{"compound": "MgZrRh", "space_group": "P4/nmm", "system": "Ag substituting for Mg, 1 in 18", "method": "PET-OMAD-S (machine-learned potential)", "ΔE_sub [eV]": 0.27}